According to DFT-PBEsol, W on the Ni site at the (101) twin boundary in MnP-type NiSi (areal solute density 0.99 atoms/nm²) (remark: not checked against measurements; a lower structure may exist) has a lowest segregation energy relative to the same kind of site in bulk NiSi (negative if bound) of -0.29 eV.